According to DFT (PBEsol), polar orthorhombic Hf$_{0.5}$Zr$_{0.5}$O$_{2}$ with Sn substituting for 6.25% of the cations ((111) film with ε$_{xx}$ = ε$_{yy}$ = +2% in the film plane, one quasirandom Hf$_{15}$Zr$_{15}$Sn$_{2}$O$_{64}$ supercell, monodomain, index 1 for the long axis, index 3 for the polarization direction relative to fluorite) (remark: not checked against measurements) has a piezoelectric constant d33,f of a clamped film (along its normal) of -1.78 pm/V.